Simulation summary

An N atom (bonded to 2 N, and to Ir of the surface) of intact adsorbed benzotriazole on O-covered Ir(111) (0.25 ML, fcc sites, 2×2) (coverage 0.98 per nm²) was studied in RPBE ΔSCF on r2SCAN+rVV10 geometries (remark: not checked against measurements), where its core-level N 1s binding-energy shift (relative to N bonded to 2 N in gaseous benzotriazole, after adding the adsorbate-free surface's work function) equals 0.15 eV. Within harmonic transition-state theory on r2SCAN+rVV10//rev-vdW-DF2, the reaction Ta(NH2)F* → Ta(HF)(NH)* on N-terminated ε-TaN(10-11) (remark: the same calculation in rev-vdW-DF2 missed its lab check on barriers) is found to have a log10(k_f/s⁻¹) at 200 °C of -13.2, a log10(k_f/s⁻¹) at 300 °C of -8.4, a log10(k_f/s⁻¹) at 400 °C of -5.1 and a base-10 logarithm of the reverse reaction rate constant in s⁻¹ at 300 °C of 10.5. the gas-phase dissociative electron attachment e⁻ + CuH(dmap) → Cu(dmap) + H⁻ (dmap: 1-dimethylamino-2-propoxo) was studied in B2GP-PLYP-D3(BJ)//ωB97X-D3(BJ) (remark: not checked against measurements), where its 0 K thermochemical limit for the reaction equals 1.14 eV. Within HSE06-D3(BJ)//r2SCAN+rVV10, the reaction O-H* + MoCl5 → O-MoCl4* + HCl (first ligand exchange) on α-cristobalite SiO2(101) surface with a single-silanol density of 4.9 nm⁻² (1.63 nm² cell) (remark: not checked against measurements) is found to have an adsorption energy before reaction, E(adsorbed) − E(separated) of -1.01 eV, an energy of reaction between isolated reactants and isolated products of -0.75 eV, an energy of the adsorbed products relative to the separated reactants, before desorption of -1.10 eV and a desorption energy E_des (gaseous product) of 0.35 eV. Within PBEsol ΔSCF on r2SCAN+rVV10 geometries, a C atom (in CH3O3S; bonded to 3 H and S) of reacted MeSO3H (split into CH3O3S (on Zr) and H (on O)) on hydroxyl-covered monoclinic ZrO2(-111) with a bridging OH density of 4.5 × 10¹⁴ cm⁻² (coverage 0.75 per nm²) (remark: its lab check passed, but had no case like this; other products may be lower) is found to have a C 1s core-level binding energy (CLBE, from the surface's pre-adsorption vacuum level, aligned to one measured peak) of 291.06 eV. Vanadium (V, which isn't a vacancy) on Si's site in zinc-blende SiGe (F-43m) (an ordered alloy, in its lowest form at each charge) was studied in HSE06 (remark: not checked against measurements), where its isotropic elastic dipole in charge state -1 with the Fermi level at the VBM (positive for lattice expansion) equals 3.9 eV. Within HSE06, nitrogen substituting for oxygen in amorphous indium gallium zinc oxide (In:Ga:Zn = 3:1:1) (at an O site originally bonded to Zn at 1.96 Å, Zn at 2.06 Å, In at 2.08 Å, Zn at 2.14 Å) (remark: a learned potential made the glass; not checked against measurements, and a related check on crystals missed; one site in one model) is found to have an O-vacancy filling reaction energy vs. ½N2 (q_empty = 0, q_filled = -1, E_F at CBM, favorable below zero) of 1.31 eV and an O-vacancy filling reaction energy vs. ½N2 (q_empty = +2, q_filled = -1, E_F at CBM, favorable below zero) of 1.40 eV. S-covered Cu(111) at a coverage of 1.5 S atoms/nm², starting from the clean surface (0.66 nm² cell) was studied in r2SCAN+rVV10 (remark: from a provisional projection), where its avg. ICOHP (Cu–Cu back bonds, intact), before modification, surface Cu binding 1 added S equals -0.86 eV and its bond-averaged ICOHP for intact back bonds from surface Cu with 1 added S to neighboring Cu, after modification equals -0.75 eV. Within HSE06, a Re-on-C substitution in 3C-carborundum (remark: spin-orbit coupling matters here, and is left out; less sure for a partly filled d or f shell) is found to have a double donor level (+/2+) above E_v of 0.73 eV, a double donor level (+/2+) below E_c of 1.50 eV, a donor level (0/+) above E_v of 1.77 eV and a donor ionization energy (0/+) of 0.46 eV. The reaction NMe2* + H* → HNMe2 (ligand's removal by adsorbed hydrogen; following HNMe2 → NMe2* + H*) on bare Ru(0001) surface (1.01 nm² cell) was studied in r2SCAN+rVV10, where its Bader atomic charge Q(N) of the reacting atom in the transition-state structure equals -1.04 e and its Bader atomic charge Q(H) of the reacting atom in the transition-state structure equals -0.01 e. Within r2SCAN + SOC + Boltzmann transport with a constant mean free path, ZrSi2 (Cmcm) (r2SCAN structure, axes c < a < b) (remark: the same calculation in r2SCAN missed its lab check; a component's sign depends on the scattering that is assumed; so anisotropic that a polycrystal's value can lie far from the mean) is found to have a weak-field ordinary Hall coefficient at 295 K with the magnetic field along the a axis of -18.4 ×10⁻¹⁰ m³/C, a low-field Hall coefficient R_0 for H ∥ b at T = 295 K of -5.34 ×10⁻¹⁰ m³/C, a low-field ordinary Hall coefficient R_H at 295 K for B ∥ c of -20.2 ×10⁻¹⁰ m³/C and an ordinary Hall coefficient R_0 in the weak-field limit at 295 K, averaged over directions (negative for electron-like carriers) of -14.6 ×10⁻¹⁰ m³/C. An O atom (bonded to 1 In and 3 Zn at 1.88 to 2.09 Å) in amorphous In-Zn mixed oxide with a molar In-to-Zn ratio of 1:2 (defect-free, quenched sample 2) was studied in LAK on r2SCAN geometries (remark: such values missed their lab check; a learned potential made the glass), where its C_Q(¹⁷O) equals 2.30 MHz. Within HSE06, Ag on a lattice site in c-elemental silicon (charge -1, spin 1, about C3v symmetry, nucleus: Si with 4 Si at 2.36 Å, 5.94 Å from the atom with the most spin, mean of 6 alike) (remark: the ground state is unsure; the isotropic part lacks core polarization) is found to have an isotropic ²⁹Si hyperfine parameter A_iso of -13.2 MHz and a ²⁹Si anisotropic HFCC A_aniso (A∥ = A_iso + 2A_aniso) of -2.18 MHz. Within ωB97M-V//PBE0-D3(BJ), gaseous MnCp2 (remark: a ground state's spin is unsure) is found to have a ground-state 2S+1 of 6. Within a mean-field microkinetic model on optB88-vdW//rev-vdW-DF2 (worse than guessing on published processes), thermal ALD of Mo on Mo(110) from Mo((CH3)3CN)2Cl2, then AlH3(N(CH3)3) (doses: 10 Pa for 2 s then 100 Pa for 10 s, with 5 s purges) (remark: this model missed its lab check; the model has no sink for the precursor's carbon, so any that stays limits growth; the cycles deposit an excess of the co-reactant's metal, with solid AlN favoured; the co-reactant alone keeps depositing its own metal) is found to have a net growth per cycle of molybdenum at a deposition temperature of 200 °C of 0.0080 atoms/nm² and a net growth per cycle of molybdenum at a deposition temperature of 300 °C of 0.11 atoms/nm². The reaction [C5H14NSi]* + HfCl4 → Cl* + [C5H14NSi]HfCl3* at a full inhibitor layer of (dimethylamino)trimethylsilane (bound by SiMe3(NMe2) → SiC5H14N* + ½ H2; 1.8 per nm²) on bare Pt(111) surface (1.67 nm² cell, gas at 10 Pa) was studied in transition-state theory on optB88-vdW//r2SCAN+rVV10 (remark: not checked against measurements; from a constrained structure, not a true saddle; the top may be a constrained point on the way into the layer; with estimated vibrations), where its activation energy for reaction out of the adsorbed state from the Arrhenius equation at 250 °C equals 0.38 eV, its base-10 logarithm of the unimolecular rate constant from the adsorbed state in s⁻¹ at 250 °C equals 8.4, its log10 of the rate constant of the reverse reaction in s⁻¹ at 250 °C equals 6.8 and its log10 of the site-normalised forward rate (s⁻¹) at 250 °C, reverse step neglected equals 0.7. NaCl-type scandium monobismuthide (r2SCAN structure) was studied in r2SCAN (remark: without dispersion, so weakly bound layers or chains may lie too far apart), where its average Fermi velocity equals 6.71 ×10⁵ m/s. Within PBEsol, wurtzite ZnO with Ca on 16.7% of the cation sites (stress-free, one quasi-random Zn40Ca8O48 cell) (remark: not checked against measurements) is found to have a κ_⊥ (static, perpendicular to c, fixed strain) of 9.23 and a static dielectric constant along c at fixed strain of 10.70. Within RPBE//rev-vdW-DF2, Si2H6 adsorbed on Si-terminated tetragonal MoSi2(112) precovered with 7.3 O per nm² (1.24 nm² cell) (remark: the same calculation in rev-vdW-DF2 missed its lab check on clean surfaces; the surface itself rearranges; the layer rearranges into a lower form than its reference; may include a further rebuilding of the surface) is found to have a binding energy to the surface (negative if bound) of 0.15 eV and an adsorption energy relative to that on the clean surface (positive = destabilized) of -0.06 eV. Substitutional F (F_Ta) in the off-centre configuration in cubic elemental tantalum (Im-3m, #229) was studied in r2SCAN + defect scattering theory, where its specific residual resistivity (dilute limit) equals 6.90 μΩ cm per at.%. Within r2SCAN, a Pt-on-Ga substitution in monoclinic indium gallium zinc oxide (P2/m, #10) (with its cations ordered, net spin 1 μB at charge 0 and 0 μB at charge -1) (remark: this method missed its lab check) is found to have an acceptor ionization energy (-/0) of 1.61 eV and an acceptor level (-/0) below E_c of 0.19 eV. the gas-phase reaction e + SnCl4(NH3) → SnCl3(NH3) + Cl⁺ + 2e was studied in B2GP-PLYP-D3(BJ)//ωB97X-D3(BJ) (remark: not checked against measurements), where its 0 K thermochemical limit for the reaction equals 16.23 eV. the gas-phase ion-pair formation e⁻ + EtCp → C7H8⁺ (SMILES CCC1=CC=C[C]1) + H⁻ + e⁻ (parent molecule: ethylcyclopentadienyl radical) was studied in ωB97M-V//ωB97X-D3(BJ) (remark: not checked against measurements; a ground state's spin is unsure), where its 0 K thermochemical limit for the reaction equals 12.18 eV. A Zn atom (neighbours O at 1.87, 1.97, 2.01, 2.24 and 2.34 Å; nearest metal Ga at 2.84 Å; 3.97 Å from the defect) at interstitial H (charge 0; as H on metal; nearest metals Zn at 1.8 Å, Zn at 1.9 Å, Zn at 2.8 Å, Zn at 3.1 Å and Ga at 3.3 Å) in amorphous Ga-Zn oxide (Ga:Zn = 2:1) was studied in r2SCAN (remark: a learned potential made the glass; this form is never the stable one in HSE06), where its s contribution to the local spin moment in the PAW sphere equals 0.005 electrons, its atomic p spin population (PAW sphere) equals 0.005 electrons and its on-site d spin population (PAW sphere) equals 0.010 electrons.